niobium iron antimonide half-Heusler
functional: MACE-MPA-0 (machine-learned potential)
minimum optical phonon frequency ω_min at the Γ point (imaginary modes negative): 180.7 1/cm